Relaxed structures from a DFT study of interstitial Cu at the Sb core of the 30° Shockley partial in GaSb (F-43m)

They can include metastable forms and reference structures, such as a clean host or a free molecule. Learned potentials proposed many of the starting structures, and made any amorphous part.

The defect in the dipole's cell (CuGa288Sb288, charge +1), relaxed in r2SCAN:
577
Lattice="23.1983 -21.2788 1.0439 21.9976 21.2788 -0.9209 0 0 17.3492" pbc="T T T"
Sb 13.52 10.187 -0.388
Ga 31.076 11.055 -0.314
Sb 18.609 6.636 -0.196
Sb 26.131 6.618 -0.164
Ga 21.12 7.507 -0.162
Ga 28.626 7.496 -0.223
Sb 28.593 10.148 -0.228
Sb 21.085 10.161 -0.176
Ga 23.591 11.033 -0.172
Ga 16.049 11.056 -0.248
Sb 16.071 13.72 -0.22
Ga 26.082 14.555 -0.167
Sb 23.711 3.081 -0.078
Ga 18.681 3.983 -0.125
Ga 26.204 3.966 -0.106
Sb 23.581 13.688 -0.135
Ga 18.595 14.595 -0.145
Sb 26.077 17.214 -0.09
Sb 18.656 17.253 -0.056
Ga 21.177 18.152 -0.028
Ga 16.461 0.449 0.059
Ga 23.829 0.429 0.052
Sb 14.013 -0.484 0.152
Ga 14.04 -3.147 0.306
Ga 29.064 -3.096 0.263
Sb 31.692 -7.498 0.432
Sb 34.227 -3.875 0.432
Ga 11.608 -6.829 0.501
Ga 34.211 -6.56 0.534
Sb 11.628 -4.211 0.511
Sb 9.08 -7.591 0.638
Cu 6.696 1.894 0.561
Ga 6.603 -3.342 0.74
Ga 36.774 -3.035 0.928
Sb 6.609 -0.624 0.989
Ga 4.181 0.45 1.043
Sb 44.593 -0.46 1.181
Ga 42.118 0.447 1.245
Sb 4.513 3.142 1.293
Sb 36.933 -0.39 1.405
Ga 7.211 4.125 1.407
Sb 7.174 6.741 1.46
Ga 37.316 4.056 1.622
Sb 37.353 6.694 1.657
Ga 9.741 7.521 1.697
Sb 34.833 3.218 1.825
Ga 32.362 7.558 1.797
Sb 32.342 10.197 1.826
Ga 12.264 11.107 1.754
Sb 12.394 3.042 1.871
Sb 14.82 6.641 1.866
Sb 29.889 6.63 1.936
Sb 17.315 10.179 1.935
Sb 10.358 -0.663 2.024
Ga 14.898 3.984 1.959
Ga 29.949 3.975 2.005
Sb 22.377 6.621 2.016
Ga 17.34 7.521 1.958
Ga 24.879 7.498 2.006
Sb 24.843 10.151 1.994
Ga 27.342 11.026 1.95
Ga 19.832 11.053 1.99
Sb 19.84 13.711 2.028
Sb 27.33 13.679 1.984
Ga 22.351 14.592 2.047
Sb 32.519 -0.437 2.131
Sb 19.946 3.09 2.069
Sb 27.465 3.085 2.066
Ga 22.449 3.968 2.078
Sb 22.397 17.251 2.134
Ga 24.902 18.15 2.122
Sb 25.131 -0.455 2.211
Ga 20.097 0.442 2.242
Ga 27.624 0.432 2.168
Ga 22.763 -17.26 2.344
Sb 17.608 -0.45 2.289
Ga 12.742 0.428 2.275
Sb 20.263 -18.166 2.381
Sb 22.827 -14.607 2.426
Ga 25.334 -13.722 2.435
Ga 22.827 -6.64 2.438
Sb 22.769 -3.987 2.369
Ga 17.755 -3.104 2.396
Ga 25.271 -3.106 2.373
Ga 17.846 -13.707 2.493
Sb 17.851 -11.058 2.52
Sb 25.366 -11.065 2.47
Ga 20.347 -10.175 2.471
Ga 27.878 -10.181 2.516
Sb 20.327 -7.523 2.455
Sb 27.875 -7.523 2.49
Ga 15.313 -6.663 2.536
Sb 15.273 -4.008 2.485
Sb 30.352 -3.978 2.476
Ga 32.862 -3.053 2.529
Ga 30.391 -6.637 2.574
Ga 10.342 -3.261 2.618
Sb 32.946 -11.081 2.685
Ga 12.848 -10.223 2.66
Sb 12.834 -7.579 2.694
Sb 35.479 -7.495 2.739
Ga 34.809 0.706 2.661
Ga 7.829 -6.742 2.83
Sb 7.856 -4.094 2.905
Ga 38.013 -6.65 2.982
Ga 8.099 0.467 2.994
Sb 38.065 -3.99 3.07
Ga 40.613 -3.126 3.166
Sb 3.037 -0.458 3.238
Ga 0.563 0.454 3.289
Sb 40.888 -0.471 3.399
Ga 38.421 0.395 3.502
Sb 8.454 3.093 3.547
Sb 38.539 3.086 3.732
Ga 36.11 7.559 3.846
Sb 11.003 6.586 3.901
Ga 11.028 3.898 3.952
Ga 33.627 4.168 3.985
Sb 33.59 6.775 3.979
Ga 13.527 7.51 4.009
Sb 13.521 10.187 3.952
Ga 31.095 11.042 4.021
Sb 18.604 6.631 4.144
Ga 28.637 7.51 4.111
Sb 28.599 10.161 4.109
Ga 16.045 11.065 4.092
Sb 16.061 13.73 4.123
Sb 16.165 3.091 4.171
Sb 31.21 3.089 4.157
Ga 18.679 3.976 4.22
Ga 26.207 3.966 4.23
Sb 26.143 6.62 4.171
Ga 21.116 7.508 4.177
Sb 21.089 10.164 4.16
Ga 23.597 11.045 4.166
Sb 23.603 13.703 4.202
Ga 18.585 14.597 4.201
Ga 26.107 14.585 4.171
Ga 31.277 0.408 4.311
Sb 23.716 3.085 4.257
Sb 26.155 17.248 4.251
Sb 18.637 17.255 4.296
Ga 21.155 18.15 4.319
Sb 21.393 -0.451 4.396
Sb 28.807 -0.456 4.392
Ga 16.299 0.445 4.431
Ga 23.88 0.434 4.372
Sb 23.996 -18.162 4.506
Ga 21.509 -3.103 4.528
Ga 19.02 -17.27 4.569
Ga 26.514 -17.259 4.589
Sb 19.081 -14.613 4.642
Sb 26.593 -14.602 4.607
Ga 21.578 -13.721 4.606
Sb 21.595 -11.065 4.637
Ga 24.1 -10.181 4.635
Sb 24.086 -7.526 4.616
Ga 19.074 -6.644 4.625
Ga 26.596 -6.648 4.644
Sb 19.017 -3.992 4.562
Sb 26.542 -3.994 4.565
Ga 14.012 -3.129 4.649
Ga 29.049 -3.1 4.607
Sb 13.798 -0.479 4.554
Ga 29.109 -13.707 4.696
Sb 29.154 -11.047 4.702
Ga 16.603 -10.181 4.7
Sb 16.581 -7.532 4.69
Sb 14.118 -11.086 4.795
Ga 31.683 -10.17 4.828
Sb 31.698 -7.496 4.768
Ga 11.547 -6.655 4.848
Sb 34.246 -3.877 4.767
Ga 34.22 -6.561 4.868
Sb 11.523 -3.982 4.865
Sb 9.077 -7.588 4.983
Ga 6.661 -3.141 5.104
Ga 36.816 -3.079 5.244
Sb 6.917 -0.472 5.214
Ga 34.899 0.699 5.173
Ga 4.416 0.446 5.349
Sb 44.503 -0.46 5.557
Ga 42.026 0.45 5.635
Sb 37.183 -0.462 5.688
Sb 4.61 3.101 5.658
Ga 7.141 3.999 5.709
Sb 7.196 6.658 5.805
Ga 37.344 4.061 5.917
Sb 37.363 6.698 5.991
Ga 9.73 7.512 6.028
Sb 34.875 3.197 6.074
Ga 12.26 11.106 6.091
Sb 12.336 3.028 6.207
Sb 14.805 6.624 6.209
Ga 32.355 7.569 6.183
Sb 32.341 10.205 6.186
Ga 14.861 3.959 6.301
Ga 29.94 3.98 6.304
Sb 29.882 6.635 6.275
Ga 17.328 7.51 6.296
Ga 24.882 7.499 6.338
Sb 17.312 10.17 6.269
Sb 24.843 10.152 6.33
Ga 19.83 11.046 6.326
Ga 27.341 11.026 6.289
Sb 27.326 13.677 6.328
Sb 32.748 -0.378 6.412
Sb 19.954 3.091 6.406
Sb 27.458 3.085 6.406
Ga 22.454 3.97 6.416
Sb 22.381 6.623 6.351
Sb 19.845 13.704 6.36
Ga 22.355 14.591 6.378
Ga 24.913 18.152 6.437
Ga 20.127 0.442 6.539
Sb 22.408 17.249 6.46
Sb 17.646 -0.455 6.562
Sb 25.095 -0.458 6.577
Ga 27.574 0.432 6.55
Sb 20.246 -18.164 6.723
Ga 22.752 -17.26 6.69
Sb 22.765 -3.989 6.712
Ga 17.757 -3.107 6.72
Ga 25.266 -3.108 6.713
Sb 22.823 -14.606 6.767
Ga 17.853 -13.703 6.825
Ga 25.332 -13.714 6.779
Sb 25.367 -11.057 6.806
Ga 20.349 -10.173 6.812
Sb 20.324 -7.522 6.798
Sb 27.885 -7.511 6.827
Ga 22.824 -6.642 6.779
Sb 15.276 -4.013 6.805
Sb 30.376 -3.955 6.807
Ga 12.572 0.42 6.77
Sb 17.852 -11.055 6.86
Ga 27.882 -10.17 6.86
Ga 15.32 -6.666 6.862
Ga 30.405 -6.619 6.908
Ga 32.891 -3.013 6.851
Sb 32.946 -11.09 7.022
Ga 12.849 -10.225 6.962
Sb 12.838 -7.584 6.959
Sb 35.473 -7.495 7.081
Ga 10.307 -3.259 7.143
Ga 7.818 -6.73 7.169
Ga 38.004 -6.646 7.334
Sb 7.818 -4.087 7.255
Sb 38.044 -3.984 7.438
Ga 40.587 -3.114 7.518
Sb 3.101 -0.456 7.485
Ga 7.943 0.483 7.506
Ga 0.625 0.457 7.563
Sb 10.292 -0.666 7.755
Sb 40.763 -0.451 7.796
Ga 38.277 0.485 7.942
Sb 8.402 3.094 7.888
Sb 38.51 3.144 8.084
Sb 10.989 6.588 8.238
Ga 36.108 7.565 8.18
Ga 10.984 3.904 8.283
Ga 33.642 4.004 8.296
Sb 33.627 6.66 8.303
Ga 13.515 7.509 8.345
Sb 13.519 10.185 8.287
Sb 28.594 10.15 8.447
Ga 16.047 11.056 8.427
Ga 31.075 11.061 8.36
Sb 16.177 3.089 8.502
Sb 31.176 3.118 8.483
Sb 18.61 6.638 8.479
Sb 26.132 6.619 8.511
Ga 21.121 7.511 8.513
Ga 28.627 7.498 8.452
Sb 21.089 10.165 8.499
Ga 23.595 11.043 8.503
Sb 16.071 13.72 8.455
Sb 23.592 13.699 8.54
Ga 18.594 14.596 8.53
Ga 26.091 14.582 8.508
Ga 31.405 0.475 8.554
Sb 23.712 3.082 8.597
Ga 18.68 3.985 8.552
Ga 26.205 3.967 8.569
Sb 26.119 17.239 8.587
Sb 18.656 17.254 8.618
Ga 21.177 18.152 8.646
Sb 21.34 -0.452 8.748
Sb 28.912 -0.447 8.689
Ga 23.829 0.43 8.727
Ga 16.465 0.451 8.736
Sb 24.006 -18.16 8.836
Sb 14.022 -0.482 8.83
Ga 19.016 -17.265 8.914
Ga 26.522 -17.256 8.859
Sb 26.598 -14.602 8.938
Ga 21.575 -13.719 8.945
Sb 19.002 -3.988 8.902
Sb 26.553 -3.984 8.9
Ga 21.496 -3.103 8.867
Ga 29.064 -3.096 8.938
Sb 19.076 -14.608 8.983
Ga 29.122 -13.724 9.009
Sb 21.599 -11.063 8.974
Sb 29.156 -11.06 9.035
Ga 16.591 -10.185 9.038
Ga 24.104 -10.178 8.973
Sb 16.565 -7.533 9.032
Sb 24.094 -7.523 8.952
Ga 19.059 -6.642 8.965
Ga 26.603 -6.639 8.979
Ga 14.037 -3.145 8.982
Sb 14.095 -11.065 9.133
Sb 31.692 -7.498 9.107
Sb 34.227 -3.875 9.107
Ga 31.68 -10.173 9.161
Ga 11.609 -6.829 9.177
Ga 34.211 -6.56 9.209
Sb 11.628 -4.215 9.186
Sb 9.079 -7.585 9.312
Ga 6.605 -3.134 9.44
Ga 36.773 -3.035 9.603
Sb 6.648 -0.455 9.61
Ga 4.213 0.481 9.72
Sb 44.592 -0.459 9.854
Ga 42.117 0.447 9.919
Sb 4.566 3.122 9.978
Ga 7.118 3.998 10.041
Sb 36.934 -0.39 10.08
Sb 7.18 6.658 10.147
Ga 37.316 4.056 10.295
Sb 37.353 6.694 10.332
Ga 9.716 7.51 10.364
Ga 12.258 11.103 10.427
Sb 12.365 3.048 10.514
Sb 34.832 3.218 10.499
Sb 14.816 6.639 10.538
Ga 32.363 7.557 10.47
Sb 32.344 10.195 10.496
Ga 14.873 3.981 10.627
Sb 29.889 6.63 10.61
Ga 17.336 7.519 10.632
Sb 17.314 10.177 10.609
Ga 27.342 11.029 10.623
Sb 10.37 -0.674 10.68
Sb 19.948 3.09 10.743
Sb 27.466 3.085 10.74
Ga 29.95 3.975 10.68
Sb 22.377 6.622 10.69
Ga 24.879 7.5 10.68
Sb 24.843 10.153 10.668
Ga 19.83 11.052 10.664
Sb 19.84 13.71 10.702
Sb 27.332 13.681 10.655
Ga 22.35 14.592 10.719
Sb 32.52 -0.436 10.806
Ga 27.624 0.432 10.842
Ga 22.45 3.969 10.753
Sb 22.397 17.25 10.807
Ga 24.901 18.146 10.78
Sb 25.131 -0.455 10.885
Ga 12.738 0.439 10.941
Ga 20.098 0.442 10.918
Ga 22.759 -17.262 11.018
Sb 22.769 -3.987 11.043
Ga 25.271 -3.105 11.047
Sb 17.61 -0.45 10.966
Sb 20.259 -18.166 11.054
Sb 22.828 -14.608 11.1
Ga 25.336 -13.719 11.11
Sb 25.365 -11.063 11.144
Ga 20.347 -10.174 11.145
Sb 20.326 -7.522 11.129
Ga 22.827 -6.64 11.111
Ga 17.754 -3.103 11.071
Ga 17.845 -13.706 11.167
Sb 17.851 -11.058 11.194
Ga 27.878 -10.179 11.189
Sb 27.875 -7.522 11.164
Ga 15.313 -6.662 11.211
Ga 30.391 -6.636 11.248
Sb 15.273 -4.007 11.159
Sb 30.352 -3.978 11.151
Ga 32.862 -3.053 11.204
Ga 12.849 -10.222 11.336
Ga 10.337 -3.263 11.291
Ga 34.809 0.706 11.336
Sb 32.942 -11.091 11.358
Sb 12.834 -7.578 11.37
Sb 35.478 -7.498 11.413
Ga 7.824 -6.721 11.497
Sb 7.842 -4.076 11.551
Ga 38.011 -6.652 11.656
Sb 38.064 -3.991 11.744
Ga 8.116 0.456 11.664
Ga 40.612 -3.126 11.84
Sb 3.04 -0.463 11.886
Ga 0.568 0.456 11.957
Sb 40.888 -0.472 12.073
Ga 38.421 0.394 12.177
Sb 8.435 3.073 12.191
Sb 38.536 3.086 12.406
Ga 36.111 7.559 12.521
Ga 11 3.897 12.6
Sb 11 6.584 12.565
Sb 13.519 10.184 12.625
Ga 33.628 4.168 12.66
Sb 33.59 6.775 12.653
Ga 13.523 7.507 12.68
Ga 31.097 11.038 12.69
Sb 16.159 3.091 12.835
Sb 31.211 3.089 12.832
Sb 18.602 6.63 12.817
Sb 26.143 6.62 12.845
Ga 28.637 7.51 12.785
Sb 21.088 10.162 12.834
Sb 28.599 10.16 12.781
Ga 23.595 11.042 12.84
Ga 16.043 11.064 12.765
Sb 16.06 13.729 12.797
Ga 26.104 14.581 12.84
Sb 23.716 3.084 12.931
Ga 18.674 3.975 12.891
Ga 26.207 3.965 12.904
Ga 21.115 7.506 12.851
Sb 23.601 13.701 12.874
Ga 18.584 14.596 12.874
Sb 26.15 17.242 12.914
Ga 23.88 0.434 13.047
Ga 31.277 0.408 12.985
Sb 18.635 17.254 12.969
Ga 21.153 18.15 12.988
Sb 21.394 -0.452 13.072
Sb 28.807 -0.456 13.066
Ga 16.294 0.446 13.105
Sb 23.991 -18.16 13.179
Ga 19.016 -17.27 13.241
Ga 26.507 -17.254 13.186
Sb 19.018 -3.992 13.236
Sb 26.542 -3.993 13.239
Ga 21.509 -3.103 13.203
Sb 13.789 -0.475 13.223
Sb 19.079 -14.613 13.316
Sb 26.59 -14.6 13.281
Ga 21.576 -13.721 13.276
Ga 29.11 -13.711 13.339
Sb 21.595 -11.065 13.31
Ga 24.099 -10.178 13.307
Sb 24.085 -7.524 13.29
Ga 19.074 -6.644 13.3
Ga 26.595 -6.646 13.316
Ga 14.011 -3.125 13.322
Ga 29.049 -3.1 13.282
Sb 29.153 -11.05 13.371
Ga 16.603 -10.181 13.375
Sb 16.581 -7.533 13.365
Sb 31.698 -7.498 13.443
Sb 34.246 -3.878 13.441
Sb 14.118 -11.086 13.47
Ga 31.681 -10.173 13.498
Ga 11.547 -6.652 13.524
Ga 34.219 -6.562 13.542
Sb 11.522 -3.977 13.538
Sb 9.079 -7.593 13.639
Ga 6.654 -3.152 13.758
Ga 34.899 0.699 13.848
Ga 36.816 -3.079 13.919
Sb 6.9 -0.483 13.874
Ga 4.404 0.447 13.999
Sb 44.506 -0.46 14.225
Ga 42.028 0.449 14.308
Sb 4.582 3.104 14.289
Ga 7.104 4.003 14.318
Sb 37.183 -0.462 14.363
Sb 7.191 6.661 14.459
Ga 37.344 4.061 14.592
Sb 34.876 3.197 14.749
Sb 37.363 6.697 14.666
Ga 9.727 7.507 14.691
Ga 12.259 11.104 14.764
Sb 12.334 3.032 14.86
Sb 14.805 6.623 14.88
Sb 29.882 6.635 14.95
Ga 32.355 7.569 14.857
Sb 17.31 10.169 14.943
Sb 32.341 10.205 14.858
Ga 14.864 3.957 14.968
Ga 29.94 3.98 14.979
Sb 22.379 6.621 15.025
Ga 17.328 7.509 14.97
Ga 24.881 7.496 15.012
Sb 24.841 10.148 15.003
Ga 19.829 11.044 15
Ga 27.34 11.02 14.963
Sb 19.843 13.702 15.034
Sb 27.323 13.671 14.998
Ga 22.353 14.588 15.05
Sb 32.748 -0.378 15.086
Sb 19.952 3.09 15.077
Sb 27.458 3.085 15.081
Ga 22.453 3.969 15.089
Sb 22.402 17.247 15.132
Ga 24.907 18.146 15.093
Sb 17.643 -0.455 15.235
Ga 20.125 0.441 15.214
Ga 27.574 0.432 15.225
Sb 25.096 -0.459 15.252
Sb 20.24 -18.165 15.396
Ga 22.744 -17.261 15.356
Sb 22.819 -14.606 15.439
Ga 25.324 -13.708 15.442
Sb 22.765 -3.989 15.387
Ga 17.757 -3.108 15.394
Ga 25.266 -3.109 15.388
Ga 12.566 0.43 15.442
Ga 17.853 -13.704 15.5
Sb 17.852 -11.055 15.535
Sb 25.364 -11.053 15.479
Ga 20.349 -10.174 15.486
Ga 27.879 -10.167 15.524
Sb 20.324 -7.522 15.473
Sb 27.884 -7.509 15.499
Ga 15.32 -6.666 15.536
Ga 22.825 -6.642 15.454
Sb 15.276 -4.012 15.477
Sb 30.376 -3.955 15.481
Ga 32.891 -3.014 15.525
Ga 12.848 -10.225 15.637
Sb 12.838 -7.583 15.634
Ga 30.405 -6.619 15.58
Sb 32.945 -11.093 15.695
Sb 35.472 -7.497 15.755
Ga 7.825 -6.765 15.831
Ga 10.314 -3.245 15.819
Sb 7.839 -4.122 15.884
Ga 38.003 -6.647 16.008
Sb 38.044 -3.984 16.112
Sb 3.097 -0.461 16.14
Ga 40.587 -3.114 16.192
Ga 7.913 0.444 16.166
Ga 0.621 0.456 16.236
Sb 10.279 -0.649 16.459
Sb 40.765 -0.451 16.471
Sb 8.468 3.147 16.479
Ga 38.278 0.485 16.617
Sb 38.511 3.143 16.76
Sb 10.992 6.594 16.91
Ga 36.108 7.564 16.855
Ga 11.079 3.913 16.991
Ga 33.642 4.005 16.971
Sb 33.626 6.662 16.978
Ga 13.523 7.511 17.02
Ga 31.405 0.475 17.229
Sb 16.177 3.087 17.173
Sb 31.176 3.118 17.158
Sb 21.339 -0.452 17.422
Sb 28.912 -0.448 17.363
Sb 23.996 -18.161 17.504
Ga 26.507 -17.251 17.482
Ga 21.496 -3.103 17.542
Ga 19.017 -17.266 17.59
Sb 26.586 -14.599 17.604
Ga 21.574 -13.719 17.618
Ga 29.103 -13.713 17.644
Sb 21.599 -11.064 17.649
Ga 24.104 -10.178 17.648
Sb 24.094 -7.523 17.628
Ga 19.059 -6.643 17.64
Sb 19.002 -3.989 17.576
Sb 26.553 -3.985 17.575
Sb 19.076 -14.609 17.658
Sb 29.153 -11.051 17.704
Ga 16.591 -10.185 17.713
Sb 16.565 -7.533 17.706
Ga 26.604 -6.64 17.653
Sb 14.095 -11.066 17.807
Ga 31.681 -10.174 17.833
